{"formula": "amorphous 3:1:2 indium-gallium-zinc oxide", "case": "Ga atom (neighbours O at 1.85, 1.89, 1.92, 2.06 and 2.30 Å; nearest metal Zn at 3.05 Å; 2.83 Å from the defect) at interstitial H (charge +1; as a hydroxyl; nearest metals Zn at 2.5 Å, In at 2.7 Å, Ga at 2.8 Å, Ga at 3.0 Å and In at 3.1 Å)", "xc": "r²SCAN", "remark": "such values missed their lab check; a learned potential made the glass; the structure isn't a minimum in HSE06", "quadrupole interaction constant C_Q of the ⁷¹Ga nucleus [MHz]": -26.6, "asymmetry ηQ of the quadrupole coupling tensor": 0.64}
{"formula": "aqueous conversion of [Hf(C4H3O6)(OH)(H2O)3] (capped octahedral, singlet, ligand bound by 1 alcohol O and 2 carboxyl O, protonated at alcohol O) to [Hf(C4H4O6)(OH)2(H2O)2] (pentagonal bipyramidal, singlet, ligand bound by 1 alcohol OH and 2 carboxyl O, protonated at alcohol O and coordinated alcohol O)", "case": "balanced by liquid water; ligand, in any protonation state: L-tartrate", "xc": "r2SCAN-D4/SMD//B3LYP-D4 with no outer waters", "remark": "not checked against measurements", "standard Gibbs energy difference (products − reactants) at 25 °C [kJ/mol]": 5.2}
{"formula": "amorphous 2:1:1 indium-gallium-zinc oxide", "case": "O atom (bonded to 1 In, 1 Ga and 1 Zn; 3.67 Å from the defect) at an O vacancy holding one H (charge +1; as H on metal; the missing O was bonded to 1 In, 1 Ga and 1 Zn; nearest metals Ga at 1.7 Å, Zn at 2.1 Å, In at 2.1 Å, In at 3.6 Å and In at 3.8 Å)", "xc": "r²SCAN", "remark": "such values missed their lab check; a learned potential made the glass", "C_Q (e²qQ/h) of ¹⁷O [MHz]": 4.07, "asymmetry ηQ of the quadrupole coupling tensor": 0.48}
{"formula": "amorphous Al₂O₃ with 7.2 OH/nm²", "case": "reaction CF3COOH → C2O2F3* + H*, lateral cell area: 1.11 nm²", "xc": "optB88-vdW//r2SCAN+rVV10", "remark": "not checked against measurements; one patch of a glass that a learned potential made; the slab has a lower form", "reaction energy from the separated reactants to the adsorbed products, with the surface annealed [eV]": -1.72}
{"formula": "amorphous InGaZnO₄ generated with a cooling rate of 270 K/ps", "case": "O vacancy (charge +1; the missing O was bonded to 2 In, 1 Ga and 1 Zn; nearest metals Ga at 1.9 Å, Zn at 2.0 Å, In at 2.2 Å, In at 2.3 Å and In at 3.7 Å)", "xc": "LAK on r2SCAN geometries", "remark": "not checked against measurements; a learned potential made the glass; it may ionize in a larger cell; this form is never the stable one in HSE06", "root-mean-square width of the entire electron spin resonance spectrum arising from indium, gallium and hydrogen hyperfine interactions [mT]": 161.2, "rms width of the whole ESR spectrum from In, Ga and H hyperfine coupling with the dominant nucleus omitted [mT]": 76.6, "participation ratio (PR) of the spin density as a fraction of a roughly 170-atom cell": 0.145}
{"formula": "SnO₂:Sb (P42/mnm, 4.17% of the Sn sublattice, [Sb] = 1.1×10²¹ cm⁻³)", "case": "without spin-orbit coupling, periodic arrangement of neutral dopant atoms, undoped bulk r2SCAN cell dimensions", "xc": "HSE06 on r2SCAN geometries", "remark": "this method missed its lab check", "computed doping-induced band gap change between the host-like band edges [eV]": -0.239}
{"formula": "lithium and gallium co-doped zinc blende ZnO, 4.17 at.% Li and 4.17 at.% Ga on the cation sublattice", "case": "relaxed lattice parameters and positions (zero stress), one Zn₄₄Li₂Ga₂O₄₈ SQS, no configurational averaging", "xc": "r2SCAN+rVV10", "average Bader charge of Zn [e]": 1.28, "average Bader charge of Ga [e]": 1.90, "average Bader charge of Li [e]": 0.89, "average Bader charge of O [e]": -1.29}
{"formula": "bulk LaF3", "sg": "P-3c1", "case": "etch reaction LaF3(s) + 3 H(Me2amd)(g) → La(Me2amd)3(g) + 3 HF(g) (Me2amd = N,N'-dimethylacetamidinate)", "xc": "RPBE//r2SCAN+rVV10", "remark": "only r2SCAN+rVV10 has a lab check's verdict", "overall energy of reaction per atom etched [eV]": 4.72}
{"formula": "SiH₃* on Si-precovered Ru(0001), 11.8 Si nm⁻²", "case": "simulation cell of 1.02 nm² in the surface plane", "xc": "optB88-vdW//rev-vdW-DF2", "remark": "the same calculation in rev-vdW-DF2 missed its lab check on clean surfaces; the surface itself rearranges; the layer rearranges into a lower form than its reference", "energy of formation from SiH₄(g) and H₂(g) [eV]": -0.97, "ΔE_ads relative to the clean surface (positive = weaker adsorption) [eV]": 1.40}
{"formula": "a single Ru adatom on W(110) with Mo in a quarter of its top layer", "xc": "transition-state theory on PBEsol with r2SCAN+rVV10's prefactor", "remark": "not checked against measurements; the added element's arrangement is assumed", "single-path hopping rate in the most favorable direction at 25 °C [s⁻¹]": 7.2e-05, "single-path hopping rate in the most favorable direction at 100 °C [s⁻¹]": 0.15, "single-path hopping rate in the most favorable direction at 250 °C [s⁻¹]": 860, "single-path hopping rate in the most favorable direction at 400 °C [s⁻¹]": 110000}
{"formula": "4H-CSi", "case": "Cu in an interstitial position, 4H polytype, charge +1, atom: Cu with 4 C at 1.96 to 1.97 Å and 6 Si at 2.30 Å, part of the defect", "xc": "r²SCAN", "net Bader charge on Cu in the ground state [e]": 0.26}
{"formula": "amorphous TiO₂ with 4.1 OH/nm²", "case": "reaction O-H* + HfCl4 → O-HfCl3* + HCl, 10 Pa gas pressure, 1.46 nm² cell", "xc": "transition-state theory on ωB97M-V//r2SCAN+rVV10", "remark": "not checked against measurements; one patch of a glass that a learned potential made; with estimated vibrations", "Arrhenius activation energy for desorption of the gaseous product at 250 °C [eV]": 0.51, "common logarithm of k_des in s⁻¹ for the volatile product at 250 °C": 10.9}